| Formula | System | Method | Work function [eV] |
|---|---|---|---|
| AsAuTe | slab model of the (010) surface, film thickness ~8 Å, plane indexed on the ordered lattice, P replacing the outermost As atoms | HSE03 | 4.88 |